Computed values

gas-phase electron-impact dissociative ionization SiCl<sub>2</sub>Br<sub>2</sub> + e⁻ → Cl⁺ + SiClBr<sub>2</sub> + 2e⁻ by CCSD(T)//ωB97X-D3(BJ) (remark: not checked against measurements) -> thermochemical threshold energy at 0 K 17.46 eV
the aqueous cleavage of the Ge-O bond of GeH(GeH3)2-OH (a cluster model of germanium) by HCl, 3 further explicit waters, etchant at 1 mol/L, its parts already together, associative path by ωB97M-V/SMD//B3LYP-D4 (remark: this method missed its lab check; no saddle was found, so a constrained structure stands in for it) -> Gibbs energy of the second transition state relative to the separated reactants (Ge-O breaks, 25 °C) -11.6 kJ/mol
amorphous In-Ga-Zn oxide (In:Ga:Zn = 1:3:2), O atom (neighbours Ga at 1.83 Å (which has 3 O), Zn at 1.89 Å (4 O), Zn at 2.08 Å (4 O); 2.8 Å from the defect) at an O vacancy holding two H (charge 0; as two H on metals; the missing O was bonded to 2 Ga and 1 Zn; nearest metals Ga at 1.7 Å, Zn at 2.0 Å, Ga at 2.0 Å, Ga at 3.1 Å and In at 3.4 Å) by r²SCAN (remark: not checked against measurements; a learned potential made the glass; with the core hole its sign may differ) -> initial-state O 1s binding-energy shift (relative to its element's mean in the defect-free film) -0.21 eV, initial-state O 1s binding-energy shift (relative to the same atom without the defect) 0.22 eV
bond-breaking step that turns adsorbed CH<sub>3</sub>CH(CH<sub>3</sub>)NCHCHNH into adsorbed CH<sub>3</sub>CH(CH<sub>3</sub>)NCHCHN plus hydrogen adatom on Ni/Si-terminated NiSi(111) by harmonic transition-state theory on RPBE//rev-vdW-DF2 -> log10 of the backward rate constant in s⁻¹ (300 °C, per site at unit coverages) 3.5, log10 of the reaction probability per collision from the gas (300 °C) 0.0
α-cristobalite SiO2(101) with 2.4 OSiMe3 and 2.4 OH per nm², band of the bend of OH bonded to Si (mixed with the rock of CH3 bonded to Si; Si-O stretch of OH bonded to Si; 2 modes per cell), 1.6 nm² cell by r2SCAN+rVV10 (remark: such values missed their lab check in r2SCAN+rVV10; one of several forms of this termination; less sure, as it couples to atoms that were held) -> harmonic wavenumber of the band's lowest mode 842 cm-1, harmonic wavenumber of the band's highest mode 848 cm-1
otherwise clean silicon (001)-(2×1) surface, reaction Cl* + H* → HCl(g) (recombinative desorption) at neighbouring atoms of two dimers in one row (Ge-Cl and Ge-H), 2.36 nm² surface cell by rev-vdW-DF2//r2SCAN+rVV10 (remark: not checked against measurements; a state with two lone dangling bonds may have a lower, spin-polarized form) -> reaction energy (to the separated products) 1.36 eV, reaction energy (to the adsorbed products, before desorption) 0.99 eV, desorption energy of the gaseous product 0.37 eV
pristine am-InGaZnO<sub>4</sub> surface, C atom (in C2H6N; bonded to 3 H and N; one of 2 alike) of reacted Ti(NMe2)4 (split into C6H18N3Ti (on O and Zn) and C2H6N (on Ga)), areal coverage of 0.86 per square nanometer by r2SCAN ΔSCF on r2SCAN+rVV10 geometries (remark: not checked against measurements; one small patch, and a learned potential made the glass; other products may be lower) -> core-level C 1s binding-energy shift (relative to C bonded to 3 H and N in gaseous Ti(NMe2)4) 0.29 eV, initial-state part of the C 1s shift (relative to C bonded to 3 H and N in gaseous Ti(NMe2)4) 1.30 eV, final-state (screening) part of the C 1s shift (relative to C bonded to 3 H and N in gaseous Ti(NMe2)4) -1.01 eV
perovskite KNbO3, stress-free, space group R3m, pseudocubic axes a ≤ b ≤ c, single domain at 0 K and fixed strain by r2SCAN+rVV10 with PBEsol's Born charges and ε∞ (remark: this method missed its lab check; the cell is polar, so this may be a frozen ferroelectric's response; one mode may be slightly unstable) -> lowest principal static permittivity 28.0, middle principal static permittivity 48.9, highest principal static permittivity 49.4
clean (0001) surface of cobalt, C atom (in C6H6N; bonded to H and 2 C, and to 2 Co of the surface) of the adsorbed product of the step aniline → NHPh* + H* (aniline dissociates at a bond to H), areal coverage of 1.19 per square nanometer by r2SCAN on r2SCAN+rVV10 geometries (remark: the product may have lower forms) -> Bader charge of C (ground state) -0.18 e, Bader charge of C (with the core hole, counting its charge) -1.24 e, adsorbate's gain of Bader electrons with the core hole (which overstates the charge transfer) 0.81
isolated neutral He–Rb atom pair, zero of energy at infinitely separated atoms, lowest electronic state obtained by scalar-relativistic CCSD(T) (remark: not checked against measurements) -> interaction energy (1.3 Å apart) 9.764 eV, interaction energy (1.4 Å apart) 6.982 eV, interaction energy (1.5 Å apart) 4.964 eV, interaction energy (1.6 Å apart) 3.516 eV, interaction energy (1.8 Å apart) 1.762 eV, interaction energy (2 Å apart) 0.903 eV
bare molybdenum(110), reaction BuSH → C4H9S* + H* (by C-H scission; BuSH = butanethiol), 1.12 nm² supercell by rev-vdW-DF2//r2SCAN+rVV10 (remark: not checked against measurements) -> reaction energy (from the separated reactants to the adsorbed products) -2.12 eV
the gas-phase dissociative electron attachment e⁻ + SO2Cl → SO2⁻ + Cl by ωB97M-V//ωB97X-D3(BJ) (remark: not checked against measurements) -> thermochemical threshold energy at 0 K -0.74 eV
OSG (SiCOH) with two methyl groups per three Si atoms (modeled as Si<sub>27</sub>C<sub>18</sub>O<sub>45</sub>H<sub>54</sub>), one NH3 molecule by r2SCAN+rVV10 (remark: not checked against measurements; the glass is a bond-switching model; in some cells a lower path may be missing, or what the saddle joins is unconfirmed, or the barrier is only a lower bound for its path, or the top is approximate, as no saddle converged) -> barrier to permeation (highest point of the easiest path through the glass, relative to the free gas, median over 5 cells) -0.06 eV, barrier to permeation with zero-point energy (highest point of the easiest path through the glass, relative to the free gas, median over 5 cells) 0.01 eV, barrier to diffusion (highest point of the easiest path through the glass, relative to the lowest site, median over 5 cells) 0.35 eV, barrier to diffusion with zero-point energy (highest point of the easiest path through the glass, relative to the lowest site, median over 5 cells) 0.38 eV
Si<sub>3</sub>Ge:Sb (P-4m2, [Sb] = 2.5×10²⁰ cm⁻³, 0.694% of Si sites), ordered alloy, periodic array of neutral dopants, site beside 2 Si and 2 Ge, at the undoped r2SCAN lattice, site symmetry mm2 by r²SCAN (remark: not checked against measurements; another form is close in energy, and other methods may prefer it) -> change from spin-orbit coupling in the Fermi level's depth in the band (undoped host with as many electrons in rigid bands) 0.000 eV
host O atom near the interface of a-Al<sub>2</sub>O<sub>3</sub> on a-InGa<sub>3</sub>Zn<sub>2</sub>O<sub>8</sub>, 5.1 Å into the amorphous Al2O3 from interface 2, total charge +1, reaction: O-H → H on another O, sought towards the channel's middle by HSE (remark: one path at one site in one model; not checked against measurements) -> forward barrier 0.51 eV, reverse barrier 1.79 eV, reaction energy (final less initial state) -1.28 eV
non-crystalline In–Ga–Zn oxide with [In]:[Ga]:[Zn] = 1:1:2, In atom (neighbours O at 2.13, 2.16, 2.18, 2.18 and 2.23 Å; nearest metal Zn at 2.92 Å; 2.5 Å from the defect) at an O vacancy (charge +1; the missing O was bonded to 2 In and 2 Zn; nearest metals In at 2.0 Å, Zn at 2.0 Å, In at 2.5 Å, Zn at 2.6 Å and Zn at 3.5 Å) by HSE06 on r2SCAN geometries (remark: not checked against measurements; a learned potential made the glass; this method's Ga and In couplings were 30 to 70% too small in two measured radicals; the isotropic part lacks core polarization; this form is never the stable one in HSE06) -> isotropic ¹¹⁵In hyperfine coupling -20.4 MHz, principal ¹¹⁵In hyperfine value (smallest in size) -18.2 MHz, principal ¹¹⁵In hyperfine value (middle in size) -21.2 MHz, principal ¹¹⁵In hyperfine value (largest in size) -21.8 MHz
wurtzite BeO (P63mc), Y on Be's site by DD-RSH-CAM (remark: the host's gap may be too wide; this method missed its lab check) -> transition level above valence band (0/-1) 9.69 eV, transition level below conduction band (0/-1) 1.98 eV, transition level above valence band (-1/-2) 10.02 eV, transition level below conduction band (-1/-2) 1.66 eV, transition level above valence band (-2/-3) 10.28 eV, transition level below conduction band (-2/-3) 1.39 eV
acid hydrolysis of the Si–N bond in the silicon nitride cluster model SiF<sub>3</sub>-N(SiH<sub>3</sub>)<sub>2</sub> by H<sub>3</sub>O⁺ in aqueous solution, 3 additional explicit waters, etchant concentration 1 mol/L, associative mechanism, alternative to the lowest-energy path located by LC-ωPBE-D3(BJ)/SMD//B3LYP-D4 (remark: this method missed its lab check; ωB97M-V's Si-N barriers are far below those from measured etch rates) -> Gibbs energy barrier at 25 °C (largest rise from the reactants or any minimum reached first) 66.9 kJ/mol
fluorinated β-Ga<sub>2</sub>O<sub>3</sub>(010) with 11.6×10¹⁴ F/cm², vacancy left by removing a top Ga atom (originally bonded to 3 F and 2 O) and 3 F, 1.37 nm² surface cell by ωB97M-V//r2SCAN+rVV10 (remark: not checked against measurements; the surface is metastable, as it has a lower form) -> change in energy once the other metal atoms can change sites -1.12 eV
gaseous Hf(OH)⁻, triplet, anion of: hydroxohafnium by B2GP-PLYP-D3(BJ)//ωB97X-D3(BJ) (remark: the singlet is spin-contaminated, so the true gap is probably about twice this; more diffuse functions might bind the anion more; the ion is at best metastable) -> electronic energy of the singlet relative to the triplet 0.10 eV
aqueous cleavage of the Si-O bond of Si(OH)3-OCH3 (a cluster model of deposited SiO2) by acid hydrolysis with H3O⁺, 3 extra explicit H2O, [etchant] = 1 M, associative pathway by ωB97M-V/SMD//B3LYP-D4 (remark: this method missed its lab check; the change with temperature is unreliable; probably too high, as the hydronium must stay beside the bond) -> Gibbs energy barrier at 80 °C (largest rise from the reactants or any minimum reached first) 78.7 kJ/mol, log10 of the Eyring rate per bond in s⁻¹ (80 °C, 1 mol/L of etchant) 1.2, Gibbs energy barrier at 160 °C (largest rise from the reactants or any minimum reached first) 95.3 kJ/mol, log10 of the Eyring rate per bond in s⁻¹ (160 °C, 1 mol/L of etchant) 1.5
diamond cubic silicon, V<sub>Si</sub>–Zn<sub>Si</sub> pair, μ<sub>tot</sub>(q = -1) = 1 μB, μ<sub>tot</sub>(q = -2) = 2 μB, q = -2 in a metastable atomic configuration by HSE (remark: it has rearranged away from the named sites; the spin is unsure; such values missed their lab check) -> emission width at 0 K (electron capture at charge -1) 0.07 eV, emission width at 0 K (hole capture at charge -2) 0.06 eV
gaseous IrO2H, name: hydridodioxoiridium by ωB97M-V//ωB97X-D3(BJ) -> Ir 5d share of the extra electron's orbital in the relaxed anion 52 %, O 2p share of the extra electron's orbital in the relaxed anion 47 %, root-mean-square radius of the extra electron's orbital in the relaxed anion 1.5 Å
zinc-blende ZnSe (F-43m) by HSE06 (partly with r2SCAN force constants) + Boltzmann transport (3- and 4-phonon and isotope scattering) (remark: only informally compared with measurements) -> lattice thermal conductivity at 200 K 28.4 W/(m K), lattice thermal conductivity at 300 K 17.5 W/(m K), lattice thermal conductivity at 400 K 12.5 W/(m K), lattice thermal conductivity at 600 K 7.54 W/(m K); vs experimental value: thermal conductivity 18 W/(m K) (polycrystal, CVD)
interstitial H atom close to the interface between SiO<sub>2</sub> and Si(001) (model no. 3), 5.6 Å into the amorphous SiO2 from interface 1, bonded to 1 O at charge +1, bonded to 1 Si at charge -1, Fermi level at the VBM of Si, against H2 molecules by r²SCAN (remark: one site in one model; not checked against measurements) -> formation energy (charge +1) 1.14 eV
third intermediate in the aqueous cleavage of the Si-N bond of Si(NH2)2(OH)-NHSiH3 (a cluster model of silicon nitride) by water (helped by NH3), 3 further explicit waters, etchant at 1 mol/L, associative path; at this point: adduct by ωB97M-V/SMD//B3LYP-D4 -> Si-N Wiberg bond order (bond to the leaving group) 0.41, intrinsic atomic orbital charge on the central Si 1.77 e, intrinsic atomic orbital charge on the leaving N -0.96 e
HF<sub>2</sub>⁻ attack on a SiH<sub>2</sub>F-GeH<sub>3</sub> cluster representing SiGe with Si–Ge bond rupture in aqueous medium, 3 extra explicit H2O, [etchant] = 1 M, associative pathway by ωB97M-V/SMD//B3LYP-D4 (remark: this method missed its lab check) -> Gibbs energy of the product complex relative to the separated reactants (25 °C) -109.4 kJ/mol
single W atom adsorbed on Cu(100) at a biaxial strain of −1.5% by r2SCAN+rVV10 (remark: functionals disagree on its spin) -> energy change on exchange with a surface atom -1.319 eV
polar orthorhombic ZrO<sub>2</sub> (space group 29) with cation-site Sc at 6.25% and compensating O vacancies on 1.56% of the O sublattice, biaxially strained (0%) (001) film, single Zr<sub>30</sub>Sc<sub>2</sub>O<sub>63</sub> SQS, coherent polarization reversal through the tetragonal structure by r2SCAN+rVV10 (remark: this method missed its lab check; real films switch at far lower fields) -> intrinsic coercive field from the path's steepest slope (forward) 8.5 MV/cm, intrinsic coercive field from the path's steepest slope (backward) 7.9 MV/cm
the reaction WO2F* → WOF* + O* on W(110) by r2SCAN+rVV10//rev-vdW-DF2 (remark: the same calculation in rev-vdW-DF2 missed its lab check) -> activation barrier from the adsorbed reactant 0.05 eV
gas-phase dissociative ionization e⁻ + SnCl2(PMe3) → SnCl(PMe3)⁺ + Cl + 2 e⁻ by B2GP-PLYP-D3(BJ)//ωB97X-D3(BJ) (remark: not checked against measurements) -> thermochemical threshold energy at 0 K 9.87 eV
regular Si-N bond near the interface of nitrided SiO2 on 4H-SiC(11-20), 0.8 Å into the 4H-SiC from interface 1, total charge 0, reaction: among the atoms of Si-N + H2O, a step that breaks Si-O and O-H and forms Si-O, Si-O and N-H by r²SCAN (remark: one path at one site in one model; a more direct path may be much lower; not checked against measurements) -> forward barrier 1.87 eV, reverse barrier 1.28 eV